zinc-blende GaAs (space group F-43m), vacancy on As's site, charge +1, no free-carrier scattering, 1e20 defects/cm³
functional: HSE06 (partly with r2SCAN force constants) + T-matrix and Boltzmann transport
remark: the same calculation in r2SCAN missed its lab check on dopants that give free carriers; the defect's scattering is probably a little low; a lower structure may have been missed; this charge state may not be the stable one
k_L (T = 300 K, boundary scattering length 20 nm): 4.70 W/(m·K)
k_L (T = 300 K, boundary scattering length 100 nm): 7.54 W/(m·K)
k_L (T = 300 K, boundary scattering length 1000 nm): 11.2 W/(m·K)

zinc-blende GaP (space group F-43m), vacancy on Ga's site, charge -3, no free-carrier scattering, 1e20 defects/cm³
functional: PBEsol (partly with r2SCAN force constants) + T-matrix and Boltzmann transport
remark: the same calculation in r2SCAN missed its lab check on dopants that give free carriers; the defect's scattering is probably a little low; the change in the bonds probably reaches beyond the atoms calculated; from a small supercell, whose images affect the defect strongly; a lower structure may have been missed; this charge state may not be the stable one
k_L (T = 300 K, boundary scattering length 20 nm): 5.22 W/(m·K)
k_L (T = 300 K, boundary scattering length 100 nm): 9.38 W/(m·K)
k_L (T = 300 K, boundary scattering length 1000 nm): 16.0 W/(m·K)

beta-Si₃N₄ (space group P6₃/m), Si-site Na (Na_Si), defect charge -3, conc. 1E20 cm-3, w/o free-carrier scattering, directional avg.
functional: PBEsol (partly with r2SCAN force constants) + T-matrix and Boltzmann transport
remark: the same calculation in r2SCAN missed its lab check on dopants that give free carriers; this method makes the pure crystal's conductivity far too high
lattice thermal conductivity κ_L at 300 K in the mass-only approximation for defect scattering: 161 W/(m·K)

cubic C (space group Fd3̄m), substitutional Ba atom (Ba_C), charge-neutral
functional: HSE06 (partly with r2SCAN force constants) + T-matrix and Boltzmann transport
remark: the same calculation in r2SCAN missed its lab check; rough, as it's largely extrapolated to long waves; from a small supercell, whose images affect the defect strongly
lattice thermal conductivity at 300 K for a defect concentration of 1 × 10²¹ cm⁻³: 98.6 W/(m·K)

B1 MgO, Mg-site Ce (Ce_Mg), +2 charge state, excluding phonon scattering by free carriers
functional: HSE06 (partly with r2SCAN force constants) + T-matrix and Boltzmann transport
remark: the same calculation in r2SCAN missed its lab check on dopants that give free carriers; the defect's scattering is probably a little low
lattice heat conductivity for 1 × 10¹⁷ defects per cubic centimetre at 300 K: 54.8 W/(m·K)
κ_ph (T = 300 K, n_def = 1 × 10¹⁸ cm⁻³): 54.4 W/(m·K)
300 K lattice thermal conductivity at a defect density of 1E19 cm-3: 50.8 W/(m·K)
lattice heat conductivity for 1 × 10²⁰ defects per cubic centimetre at 300 K: 35.1 W/(m·K)
lattice thermal conductivity at 300 K for a defect concentration of 1 × 10²¹ cm⁻³: 13.7 W/(m·K)

corundum (Al₂O₃), Al-site Si (Si_Al), defect charge -1, conc. 1E20 cm-3, w/o free-carrier scattering, directional avg.
functional: HSE06 (partly with r2SCAN force constants) + T-matrix and Boltzmann transport
remark: the same calculation in r2SCAN missed its lab check on dopants that give free carriers; the defect's scattering is probably a little low
k_L (T = 300 K, boundary scattering length 20 nm): 10.2 W/(m·K)
k_L (T = 300 K, boundary scattering length 100 nm): 15.5 W/(m·K)
k_L (T = 300 K, boundary scattering length 1000 nm): 22.4 W/(m·K)

monoclinic HfO₂, interstitial Fe atom (Feᵢ), charge state +3, 3 unpaired electrons, free-carrier scattering neglected, defect concentration 1 × 10²⁰ cm⁻³, directionally averaged
functional: r2SCAN + T-matrix and Boltzmann transport
remark: this method missed its lab check on dopants that give free carriers; the defect's scattering is probably a little low; leaves out scattering by the defect's spin or reorientation; the host's anharmonic force constants fit less well than usual
κ_L (300 K, massless defect, IFC perturbation only): 10.3 W/(m·K)

bixbyite In2O3 (space group Ia-3), Mg on In's site, C2-symmetric In site, charge -1, no free-carrier scattering, 1e20 defects/cm³
functional: r2SCAN + T-matrix and Boltzmann transport
remark: this method missed its lab check on dopants that give free carriers; the defect's scattering is probably a little low
lattice thermal conductivity at 300 K with defect scattering from force-constant changes only: 12.9 W/(m·K)

beta-Ga2O3 (space group C2/m), Ca on Ga's site, octahedral Ga site, charge -1, no free-carrier scattering, 1e20 defects/cm³, axes b < c < a
functional: HSE06 (partly with r2SCAN force constants) + T-matrix and Boltzmann transport
remark: the same calculation in r2SCAN missed its lab check on dopants that give free carriers; the defect's scattering is probably a little low
lattice thermal conductivity along the a axis at 300 K: 11.3 W/(m·K)
κ_ph (∥ b, T = 300 K): 17.9 W/(m·K)
κ_ph (⊥ ab, T = 300 K): 15.2 W/(m·K)

ZB InAs, In-site Si (Si_In), q = +1, n_def = 1 × 10²⁰ cm⁻³, no scattering by free carriers
functional: r2SCAN + T-matrix and Boltzmann transport
remark: this method missed its lab check on dopants that give free carriers; the defect's scattering is probably a little low; the host's gap nearly or wholly closes in this functional
k_L (T = 300 K, boundary scattering length 20 nm): 2.80 W/(m·K)
k_L (T = 300 K, boundary scattering length 100 nm): 5.73 W/(m·K)
k_L (T = 300 K, boundary scattering length 1000 nm): 11.3 W/(m·K)

diamond cubic Si (space group Fd-3m), Ta on Si's site, charge +1, Ta relaxed off the site, no free-carrier scattering, 1e20 defects/cm³
functional: HSE06 (partly with r2SCAN force constants) + T-matrix and Boltzmann transport
remark: the same calculation in r2SCAN missed its lab check on dopants that give free carriers; from a small supercell, whose images affect the defect strongly
lattice thermal conductivity κ_L at 300 K in the mass-only approximation for defect scattering: 63.7 W/(m·K)
lattice thermal conductivity at 300 K with defect scattering from force-constant changes only: 82.4 W/(m·K)

wurtzite GaN (space group P6₃mc), N-site Br (Br_N), direction-averaged, defect charge +2, carrier-phonon scattering not included
functional: HSE06 (partly with r2SCAN force constants) + T-matrix and Boltzmann transport
remark: the same calculation in r2SCAN missed its lab check on dopants that give free carriers; the defect's scattering is probably a little low
lattice heat conductivity for 1 × 10¹⁷ defects per cubic centimetre at 300 K: 238 W/(m·K)
κ_ph (T = 300 K, n_def = 1 × 10¹⁸ cm⁻³): 231 W/(m·K)
300 K lattice thermal conductivity at a defect density of 1E19 cm-3: 191 W/(m·K)
lattice heat conductivity for 1 × 10²⁰ defects per cubic centimetre at 300 K: 100 W/(m·K)
lattice thermal conductivity at 300 K for a defect concentration of 1 × 10²¹ cm⁻³: 39.4 W/(m·K)

4H-SiC (space group P63mc), Au on Si's site, 4H polytype, hexagonal (h) Si site, neutral, 3 unpaired electrons, averaged over directions
functional: r2SCAN + T-matrix and Boltzmann transport
remark: this method missed its lab check; leaves out scattering by the defect's spin or reorientation; rough, as it's largely extrapolated to long waves
lattice thermal conductivity at 300 K for a defect concentration of 1 × 10²¹ cm⁻³: 35.6 W/(m·K)

wurtzite AlN (space group P6₃mc), interstitial Zn atom (Znᵢ), direction-averaged, at a neutral defect density of 1e20 cm^-3
functional: PBEsol (partly with r2SCAN force constants) + T-matrix and Boltzmann transport
remark: the same calculation in r2SCAN missed its lab check
k_L (T = 300 K, boundary scattering length 20 nm): 24.2 W/(m·K)
k_L (T = 300 K, boundary scattering length 100 nm): 44.6 W/(m·K)
k_L (T = 300 K, boundary scattering length 1000 nm): 66.1 W/(m·K)

rutile SnO2 (space group P42/mnm), Al on Sn's site, charge -1, no free-carrier scattering, 1e20 defects/cm³, averaged over directions
functional: PBEsol (partly with r2SCAN force constants) + T-matrix and Boltzmann transport
remark: the same calculation in r2SCAN missed its lab check on dopants that give free carriers; the defect's scattering is probably a little low
lattice thermal conductivity at 300 K with defect scattering from force-constant changes only: 33.3 W/(m·K)

zinc-blende GeSi, Si-site Ca (Ca_Si), ordered model, q = -2, Ca relaxed off-site, without phonon–carrier scattering
functional: r2SCAN + T-matrix and Boltzmann transport
remark: this method missed its lab check on dopants that give free carriers; rough, as it's largely extrapolated to long waves; the real, disordered material conducts heat much less well
lattice thermal conductivity at 300 K for a defect concentration of 1 × 10²¹ cm⁻³: 10.7 W/(m·K)

rhombohedral GaInZnO₄ (space group R3m), Ga-site As (As_Ga), 1 × 10²⁰ neutral defects per cm³, ordered configuration, averaged over crystal directions
functional: r2SCAN + T-matrix and Boltzmann transport
remark: this method missed its lab check; the real, disordered material conducts heat much less well; rough, as an atom is too loosely held to be harmonic
k_L (T = 300 K, boundary scattering length 20 nm): 4.64 W/(m·K)
k_L (T = 300 K, boundary scattering length 100 nm): 7.18 W/(m·K)
k_L (T = 300 K, boundary scattering length 1000 nm): 11.2 W/(m·K)

zinc-blende AlAs (space group F-43m), H on As's site, neutral, H relaxed off the site, like an interstitial beside a vacancy, 1e20 defects/cm³
functional: PBEsol (partly with r2SCAN force constants) + T-matrix and Boltzmann transport
remark: the same calculation in r2SCAN missed its lab check
lattice thermal conductivity κ_L at 300 K in the mass-only approximation for defect scattering: 44.9 W/(m·K)
lattice thermal conductivity at 300 K with defect scattering from force-constant changes only: 20.0 W/(m·K)

boron nitride (space group F-43m), Zn-on-B substitution, defect charge -1, carrier-phonon scattering not included
functional: HSE06 (partly with r2SCAN force constants) + T-matrix and Boltzmann transport
remark: the same calculation in r2SCAN missed its lab check on dopants that give free carriers; the defect's scattering is probably a little low
lattice heat conductivity for 1 × 10¹⁷ defects per cubic centimetre at 300 K: 900 W/(m·K)
κ_ph (T = 300 K, n_def = 1 × 10¹⁸ cm⁻³): 867 W/(m·K)
300 K lattice thermal conductivity at a defect density of 1E19 cm-3: 716 W/(m·K)
lattice heat conductivity for 1 × 10²⁰ defects per cubic centimetre at 300 K: 372 W/(m·K)
lattice thermal conductivity at 300 K for a defect concentration of 1 × 10²¹ cm⁻³: 115 W/(m·K)

Ge-I, substitutional Y atom (Y_Ge), 1×10²⁰ cm⁻³ defects in the -1 charge state, Y displaced from the lattice site on relaxation, without phonon–carrier scattering
functional: PBEsol (partly with r2SCAN force constants) + T-matrix and Boltzmann transport
remark: the same calculation in r2SCAN missed its lab check on dopants that give free carriers; from a small supercell, whose images affect the defect strongly; the host's gap nearly or wholly closes in this functional; rough, as an atom is too loosely held to be harmonic; rough, as it relaxed to another structure than r2SCAN's; that move may be an artifact of one k-point; rough, as its distortion may be an artifact of one k-point
k_L (T = 300 K, boundary scattering length 20 nm): 4.48 W/(m·K)
k_L (T = 300 K, boundary scattering length 100 nm): 6.78 W/(m·K)
k_L (T = 300 K, boundary scattering length 1000 nm): 8.97 W/(m·K)

c-BAs, B-site Sn (Sn_B), q = +1, n_def = 1 × 10²⁰ cm⁻³, no scattering by free carriers
functional: PBEsol (partly with r2SCAN force constants) + T-matrix and Boltzmann transport
remark: the same calculation in r2SCAN missed its lab check on dopants that give free carriers; from a small supercell, whose images affect the defect strongly
k_L (T = 300 K, boundary scattering length 20 nm): 18.0 W/(m·K)
k_L (T = 300 K, boundary scattering length 100 nm): 46.3 W/(m·K)
k_L (T = 300 K, boundary scattering length 1000 nm): 85.9 W/(m·K)

bromellite (BeO), O-site F (F_O), q = +1, n_def = 1 × 10²⁰ cm⁻³, no scattering by free carriers
functional: HSE06 (partly with r2SCAN force constants) + T-matrix and Boltzmann transport
remark: the same calculation in r2SCAN missed its lab check on dopants that give free carriers; the defect's scattering is probably a little low
κ_lat perpendicular to c at 300 K: 251 W/(m·K)
lattice contribution to the thermal conductivity in the c direction at 300 K: 256 W/(m·K)

cubic InP (space group F4̄3m), In-site Au (Au_In), -2 charge state, excluding phonon scattering by free carriers
functional: r2SCAN + T-matrix and Boltzmann transport
remark: this method missed its lab check on dopants that give free carriers; the defect's scattering is probably a little low
lattice heat conductivity for 1 × 10¹⁷ defects per cubic centimetre at 300 K: 63.4 W/(m·K)
κ_ph (T = 300 K, n_def = 1 × 10¹⁸ cm⁻³): 58.2 W/(m·K)
300 K lattice thermal conductivity at a defect density of 1E19 cm-3: 43.2 W/(m·K)
lattice heat conductivity for 1 × 10²⁰ defects per cubic centimetre at 300 K: 22.0 W/(m·K)
lattice thermal conductivity at 300 K for a defect concentration of 1 × 10²¹ cm⁻³: 9.20 W/(m·K)

AlSb (space group F-43m), C on Sb's site, charge -1, no free-carrier scattering
functional: PBEsol (partly with r2SCAN force constants) + T-matrix and Boltzmann transport
remark: the same calculation in r2SCAN missed its lab check on dopants that give free carriers; the defect's scattering is probably a little low
lattice heat conductivity for 1 × 10¹⁷ defects per cubic centimetre at 300 K: 40.7 W/(m·K)
κ_ph (T = 300 K, n_def = 1 × 10¹⁸ cm⁻³): 40.0 W/(m·K)
300 K lattice thermal conductivity at a defect density of 1E19 cm-3: 35.3 W/(m·K)
lattice heat conductivity for 1 × 10²⁰ defects per cubic centimetre at 300 K: 20.8 W/(m·K)
lattice thermal conductivity at 300 K for a defect concentration of 1 × 10²¹ cm⁻³: 8.07 W/(m·K)